[DFT (PBEsol)] La3Ni2Ge2 (space group Immm), (100) surface, 8.5 Å film: surface energy γ = 1.20 J m⁻²
[rev-vdW-DF2] LaRhNiSnSb (space group Cmme), antimony-site bismuth (Bi_Sb), substitution level 1/6: N(E) within ~0.4 eV of EF = 0.590 states/eV per atom
[DFT (PBEsol)] intermetallic BaPb₃(0001) surface (space group R3̄m), 14.3 Å thick film: surface energy γ = 0.44 J m⁻²
[MACE-MPA-0 (machine-learned potential)] intermetallic Co₄Pt₅Ni₄ (space group I4/m): C44 = 123.3 GPa, ν (Hill average) = 0.324, isotropic aggregate VP = 4.920 km s⁻¹, polycrystalline transverse sound velocity = 2.513 km s⁻¹, Debye temperature (elastic) = 356.1 K